DFT results

a slab model of the monoclinic ZrO2 (001) surface (P21/c, free-standing, 6 cation layers) (2×1 cell, bare, 1 Al_Zr + 1 H_i per 54 Å² cell, dopants in the outermost cation layer) was studied in r2SCAN+rVV10 (remark: not checked against measurements; includes a lasting rearrangement of the host), where its Al dopant formation energy with α-Al2O3 and H2O as sources and monoclinic ZrO2 as sink equals -0.820 eV per Al and its Δ(E_vac,near − E_vac,far) on doping (faces near to and far from the dopants) equals -0.62 eV. a self-supporting (101)-cut sheet of tetragonal anatase (I41/amd) TiO2 made up of 6 layers of cations (2×1 lateral cell (39 Å²), no adsorbates, 1 substitutional Al at Ti sites and 1 H_i, dopants in the subsurface cation layer) was studied in LDA on r2SCAN+rVV10 geometries (remark: not checked against measurements), where its solution energy (taking up corundum and H2O and giving off rutile TiO2) equals -0.075 eV per Al and its Δ(E_vac,near − E_vac,far) on doping (faces near to and far from the dopants) equals -0.10 eV. a freestanding HfO2 membrane with (111) faces and 6 cation layers, derived from the polar oIII polymorph (Pca2_1) (P along [001], 1×2 supercell, 2 each of OH⁻ on the (+) polar surface and H⁺ on the (−) polar surface, Hf-site doping with 2 Al plus 1 O vacancy per 90 Å² supercell, Al in cation layer 1 counted from the (+) surface) was studied in r2SCAN+rVV10 (remark: not checked against measurements; includes a lasting rearrangement of the host), where its Al incorporation energy with corundum as the source and monoclinic HfO2 as the sink equals 0.349 eV per Al.